hydroxylated monoclinic HfO2(-111) surface (2.3 terminal OH/nm², 2.3 bridging OH/nm²), F atom (bonded to Xe) of intact adsorbed XeF2, adsorbed at a surface density of 0.76 × 10¹⁴ per cm²; r²SCAN on r²SCAN+rVV10 geometries (remark: at best metastable, as a reacted form is lower); F Bader charge (ground state): -0.56 e
a-Al2O3 (7.2 OH/nm²), F atom (bonded to Si, and to Al of the surface) of intact adsorbed SiMe3F, adsorbed at a surface density of 0.90 × 10¹⁴ per cm²; r²SCAN on r²SCAN+rVV10 geometries (remark: one small patch, and a learned potential made the glass; the surface is metastable, as it has a lower form); F Bader charge (ground state): -0.89 e; q_Bader(F) with the core hole (hole charge included): -0.08 e; Bader electrons gained by the adsorbate upon core-hole creation (overestimates the charge transfer): 0.08